Ni4Al in Imma, (001) surface, 11.9 Å film by hybrid DFT (HSE06) => net magnetic moment 0.47 μB/atom
monoclinic Sc2V3O8 (scandium vanadium oxide) in No. 12 by DFT (PBEsol) => net magnetic moment 0.38 μB/atom
HfMn6Sn6 in P6/mmm, (10-11) surface, 8.2 Å film by AM05 => net magnetic moment 1.10 μB/atom
trigonal Cs2LiCrBr6 (cesium lithium chromium bromide) in No. 164, (10-10) facet, 19.3 Å thick film by DFT (PBEsol) => net magnetic moment 0.30 μB/atom
monoclinic Na3VBr6 (sodium vanadium bromide) in No. 5, (100) facet, 13.4 Å thick film by hybrid DFT (HSE06) => net magnetic moment 0.20 μB/atom
orthorhombic Ru-Co-Ni compound RuCo4Ni in No. 38, (010) facet, 6.3 Å thick film by DFT (PBEsol) => net magnetic moment 1.30 μB/atom
tetragonal Sr2MnTeO6 in No. 87 by optPBE-vdW (remark: not the ground state) => net magnetic moment 0.50 μB/atom
MnFeGa in I4mm, (110) surface, 5.5 Å film by hybrid DFT (HSE06) => net magnetic moment 2.13 μB/atom
tetragonal DyNi2Si2 (dysprosium nickel silicide) in No. 139 by PBEsol+U+SOC => net magnetic moment 1.01 μB/atom
D019 TiCo3, (0001) facet, 8.2 Å thick film by DFT (r2SCAN) (remark: doubtful) => net magnetic moment 0.78 μB/atom
Fe3Co2Pd in P4/mmm by DFT (r2SCAN) => net magnetic moment 2.18 μB/atom
L12 VPt3, (311) facet, 4.7 Å thick film by DFT (PBEsol) => net magnetic moment 0.02 μB/atom
monoclinic Ag4Fe2Sn2Se7S in No. 6 by DFT (PBEsol) (remark: not the ground state) => net magnetic moment 0.49 μB/atom
BaYb2NiO5 (barium ytterbium nickel oxide), (100)-oriented slab, ~7 Å thick, outermost Ni replaced by Mn by DFT (r2SCAN) (remark: 4f moments left out) => net magnetic moment 0.38 μB/atom
wolframite-type nickel molybdate, (001) facet, 9.7 Å thick film by DFT-LDA (remark: not the ground state) => net magnetic moment 0.33 μB/atom
Co2AgAl in P3m1, (11-20) surface, 4.0 Å film by DFT (r2SCAN) => net magnetic moment 0.99 μB/atom
triclinic Mo5WFe2S8 (molybdenum tungsten iron sulfide) in No. 1 by hybrid DFT (HSE06) => net magnetic moment 0.50 μB/atom
tetragonal Np-Pt-In compound Np2Pt2In in No. 127 by OFR2 => net magnetic moment 1.41 μB/atom
orthorhombic ZrMnGe (zirconium manganese germanide) in No. 62 by rev-vdW-DF2 => net magnetic moment 0.55 μB/atom
orthorhombic perovskite neodymium scandate, (001) facet, 11.1 Å thick film by DFT (PBEsol) => net magnetic moment 0.60 μB/atom
tetragonal Rh-Co-Pt compound RhCo2Pt in No. 119, (100) facet, 3.7 Å thick film by r2SCAN+rVV10 => net magnetic moment 1.49 μB/atom
orthorhombic Mg-Mn-Pt compound Mg5MnPt6 in No. 71, (001) facet, 18.7 Å thick film by DFT (PBEsol) => net magnetic moment 0.37 μB/atom
hexagonal ScFe6Ge6 (scandium iron germanide) in No. 191, (10-11) facet, 3.8 Å thick film by DFT (PBEsol) (remark: not the ground state) => net magnetic moment 0.61 μB/atom
orthorhombic Co-Ni-Pd compound Co6NiPd in No. 25 by hybrid DFT (HSE06) (remark: doubtful: the cells may be in different spin or electronic states, so their differences needn't come from the stated change) => net magnetic moment 1.54 μB/atom